According to vdW-DF2, orthorhombic Ra4TeSH4 (Cmmm) has a shear modulus (Hill average) of 11.57 GPa, a Young's modulus (Hill average) of 30.68 GPa, a highest zone-centre vibration of the computed cell of 872.9 cm⁻¹, an energy of mixing from Ra2TeH2 and Ra2SH2 in the I4/mmm structure of 22.16 meV/atom, a Poisson's ratio (Hill average) of 0.326 and a longitudinal speed of sound in a polycrystal of 2.731 km/s.